- Ga diffusion along the Σ5 (210)[001] symmetric tilt grain boundary in fcc Al: RPBE (remark: the same calculation in r2SCAN missed its lab check) energy barrier for migration along [001] of the pair formed by Ga on an Al site and an Al vacancy 0.34 eV, energy barrier for migration along [12̄0] of the pair formed by Ga on an Al site and an Al vacancy 0.40 eV, Em(Ga_i) along [001], interstitial or interstitialcy 0.35 eV